Calculated properties

When the reaction N-H* + Si(NCO)4 → N-Si(NCO)3* + HNCO on a-Si3N4 slab terminated by NH2 (4.3 nm⁻²) and NH (4.3 nm⁻²) (1.16 nm² cell, gas at 10 Pa) is calculated with transition-state theory on rev-vdW-DF2//r2SCAN+rVV10 (remark: not checked against measurements; its edge-sharing tetrahedra may be unusually reactive; one patch of a glass that a learned potential made; the slab has a lower form), the Arrhenius activation energy for desorption of the gaseous product at 250 °C is 0.40 eV and the log10 of the desorption rate constant of the gaseous product in s⁻¹ at 250 °C is 12.5.
When the reaction [C6H5N]H* + Hf(OiPr)4 → [C6H5N]Hf(OiPr)3* + iPrOH (Hf(OiPr)4 = tetraisopropoxohafnium) at a full inhibitor layer of aniline (bound by aniline → C6H6N* + ½ H2; 2.7 per nm²) on clean tungsten (110) surface (1.48 nm² cell, gas at 10 Pa) is calculated with transition-state theory on rev-vdW-DF2//r2SCAN+rVV10 (remark: not checked against measurements; the separated products may be too high; with estimated vibrations), the Arrhenius activation energy for desorption of the gaseous product at 250 °C is 0.88 eV and the log10 of the desorption rate constant of the gaseous product in s⁻¹ at 250 °C is 8.3.
We ran transition-state theory on r2SCAN+rVV10 on the reaction O-H* + Mo(MeCp)(CO)2(NO) → O-Mo(CO)2(NO)* + MeCpH (Mo(MeCp)(CO)2(NO) = dicarbonyl(methylcyclopentadienyl)(nitrosyl)molybdenum) at a full inhibitor layer of bis(dimethylamino)dimethylsilane (bound by SiMe2(NMe2)2 + H* → SiC4H12N* + C2H7N; 2.1 per nm²), less one molecule per cell, on amorphous SiO2 with 4.1 OH/nm² (1.45 nm² cell, gas at 10 Pa) (remark: not checked against measurements; one patch of a glass that a learned potential made; the reference layer relaxed to a lower form; the slab has a lower form; with estimated vibrations) and found that its Arrhenius activation energy for desorption of the gaseous product at 250 °C is 1.11 eV, its log10 A (s⁻¹) for desorption of the gaseous product at 250 °C is 17.6 and its log10 of the desorption rate constant of the gaseous product in s⁻¹ at 250 °C is 6.9.
When the reaction Cl* + Hf(NMe2)4 → NMe2* + HfCl(NMe2)3 (Hf(NMe2)4 = tetrakis(dimethylamido)hafnium) on Cl-terminated monoclinic HfO2(-111) (2.3 terminal and 6.9 bridging Cl nm⁻²) (1.31 nm² cell, gas at 10 Pa) is calculated with transition-state theory on optB88-vdW//r2SCAN+rVV10 (remark: not checked against measurements; includes the strain of a crowded layer), the Arrhenius activation energy for desorption of the gaseous product at 250 °C is 0.68 eV and the log10 of the desorption rate constant of the gaseous product in s⁻¹ at 250 °C is 11.3.
We ran transition-state theory on optB88-vdW//r2SCAN+rVV10 on the reaction [CH3O3S]* + Ru(tmm)(CO)3 → [CH3O3S]Ru(tmm)(CO)2* + CO (Ru(tmm)(CO)3 = tricarbonyl(trimethylenemethane)ruthenium) at a full inhibitor layer of methanesulfonic acid (bound by MeSO3H → CH3SO3* + ½ H2; 5.4 per nm²) on bare Cu(111) (1.48 nm² cell, gas at 10 Pa) (remark: not checked against measurements; the reference layer relaxed to a lower form; with estimated vibrations) and found that its Arrhenius activation energy for desorption of the gaseous product at 250 °C is 0.26 eV and its log10 of the desorption rate constant of the gaseous product in s⁻¹ at 250 °C is 12.0.
When the reaction C2H5O* + H2 → EtOH + H* at a full inhibitor layer of ethanol (bound by EtOH + OH* → C2H5O* + H2O; 4.7 per nm²) on amorphous Ta2O5 with 4.7 OH per nm² (1.27 nm² cell, gas at 10 Pa) is calculated with transition-state theory on r2SCAN+rVV10 (remark: this method missed its lab check on layers' densities and losses; one patch of a glass that a learned potential made; the slab has a lower form; with estimated vibrations), the Arrhenius activation energy for desorption of the gaseous product at 250 °C is 0.74 eV, the log10 A (s⁻¹) for desorption of the gaseous product at 250 °C is 17.8 and the log10 of the desorption rate constant of the gaseous product in s⁻¹ at 250 °C is 10.7.
When the reaction RuEt(CO)2* + H2 → RuH(CO)2* + C2H6 on wurtzite CoO(0001) with 5.7 bridging OH per nm² (a model of cobalt's native oxide), carrying the product of O-H* + RuCpEt(CO)2 → O-RuEt(CO)2* + CpH (1.40 nm² cell, gas at 10 Pa) is calculated with transition-state theory on r2SCAN+rVV10 (remark: not checked against measurements), the Arrhenius activation energy for desorption of the gaseous product at 250 °C is 0.23 eV, the log10 A (s⁻¹) for desorption of the gaseous product at 250 °C is 13.8 and the log10 of the desorption rate constant of the gaseous product in s⁻¹ at 250 °C is 11.6.
When the reaction O-H* + SiMe2(C2H4CF3)(NMe2) → O-SiMe2(C2H4CF3)* + HNMe2 (SiMe2(C2H4CF3)(NMe2) = (dimethylamino)dimethyl(3,3,3-trifluoropropyl)silane) on amorphous Al2O3 with 7.2 OH per nm² (1.11 nm² cell, gas at 10 Pa) is calculated with transition-state theory on r2SCAN+rVV10 (remark: not checked against measurements; one patch of a glass that a learned potential made; the slab has a lower form), the Arrhenius activation energy for desorption of the gaseous product at 250 °C is 0.70 eV, the log10 A (s⁻¹) for desorption of the gaseous product at 250 °C is 17.1 and the log10 of the desorption rate constant of the gaseous product in s⁻¹ at 250 °C is 10.3.
We ran transition-state theory on optB88-vdW//r2SCAN+rVV10 on the reaction [C4H9S]* + AlHMe2 → Me* + [C4H9S]AlHMe (AlHMe2 = hydridodimethylaluminium) at a full inhibitor layer of butanethiol (bound by BuSH → C4H9S* + ½ H2; 5.6 per nm²) on bare (100) face of TiN (1.78 nm² cell, gas at 10 Pa) (remark: not checked against measurements; in the adsorbed product the ligand only bridges to the surface; other bonds change too; the reference layer relaxed to a lower form; with estimated vibrations) and found that its Arrhenius activation energy for desorption of the gaseous product at 250 °C is 1.11 eV and its log10 of the desorption rate constant of the gaseous product in s⁻¹ at 250 °C is 10.9.
We ran transition-state theory on HSE06-D3(BJ)//r2SCAN+rVV10 on the reaction Ru(acac)2* + H2 → RuH(acac)* + Hacac on amorphous WO3 with 4.1 OH per nm² (a model of tungsten's native oxide), carrying the product of O-H* + Ru(acac)3 → O-Ru(acac)2* + Hacac (1.46 nm² cell, gas at 10 Pa) (remark: not checked against measurements; one patch of a glass that a learned potential made; the precursor's own reaction is doubtful; with estimated vibrations) and found that its Arrhenius activation energy for desorption of the gaseous product at 250 °C is 0.64 eV and its log10 of the desorption rate constant of the gaseous product in s⁻¹ at 250 °C is 12.2.
We ran transition-state theory on rev-vdW-DF2//r2SCAN+rVV10 on the reaction Si-H* + MoOCl4 → Si-MoOCl3* + HCl on Si(110), with one H on each top Si atom (1.25 nm² cell, gas at 10 Pa) (remark: not checked against measurements) and found that its Arrhenius activation energy for desorption of the gaseous product at 250 °C is 0.13 eV and its log10 of the desorption rate constant of the gaseous product in s⁻¹ at 250 °C is 12.9.
We ran transition-state theory on rev-vdW-DF2//r2SCAN+rVV10 on the reaction [C4H9S]* + MoO2Cl2 → Cl* + [C4H9S]MoO2Cl at a full inhibitor layer of butanethiol (bound by BuSH → C4H9S* + ½ H2; 5.0 per nm²), less one molecule per cell, on (2×1)-O/Mo(110) with 1/2 ML of O at 3-fold sites (1.82 nm² cell, gas at 10 Pa) (remark: not checked against measurements; the reference layer relaxed to a lower form; the separated products may be too high; with estimated vibrations) and found that its Arrhenius activation energy for desorption of the gaseous product at 400 °C is 1.37 eV and its log10 of the desorption rate constant of the gaseous product in s⁻¹ at 400 °C is 9.3.
When the reaction MoO(OH)(acac)2* + H2 → MoHO(OH)(acac)* + Hacac on AlN(0001), with NH2 on three in four of the top Al atoms and NH3 on the rest, carrying the product of N-H* + MoO2(acac)2 → N-MoO(OH)(acac)2* (1.00 nm² cell, gas at 10 Pa) is calculated with transition-state theory on rev-vdW-DF2//r2SCAN+rVV10 (remark: not checked against measurements; the polar slab has an unscreened field; the precursor's own reaction is doubtful; with estimated vibrations), the Arrhenius activation energy for desorption of the gaseous product at 250 °C is 0.69 eV and the log10 of the desorption rate constant of the gaseous product in s⁻¹ at 250 °C is 10.6.
We ran transition-state theory on optB88-vdW//r2SCAN+rVV10 on the reaction O-H* + Hf(NMe2)4 → O-Hf(NMe2)3* + HNMe2 (Hf(NMe2)4 = tetrakis(dimethylamido)hafnium) at a full inhibitor layer of 3-hexyne (bound by hexyne + H* → C6H11*; 2.7 per nm²), less one molecule per cell, on model native oxide of Mo: a-MoO3, 4.1 OH nm⁻² (1.46 nm² cell, gas at 10 Pa) (remark: not checked against measurements; a surface atom is drawn up, over an unknown barrier; one patch of a glass that a learned potential made; with estimated vibrations) and found that its Arrhenius activation energy for desorption of the gaseous product at 250 °C is 0.64 eV and its log10 of the desorption rate constant of the gaseous product in s⁻¹ at 250 °C is 12.6.
When the reaction C11H19O2* + H2 → Hthd + H* at a full inhibitor layer of 2,2,6,6-tetramethyl-3,5-heptanedione (enol) (bound by Hthd → C11H19O2* + ½ H2; 1.9 per nm²) on clean ruthenium (0001) surface (1.57 nm² cell, gas at 10 Pa) is calculated with transition-state theory on rev-vdW-DF2//r2SCAN+rVV10 (remark: r2SCAN+rVV10 missed its lab check on layers' densities and losses), the Arrhenius activation energy for desorption of the gaseous product at 250 °C is 1.21 eV and the log10 of the desorption rate constant of the gaseous product in s⁻¹ at 250 °C is 10.1.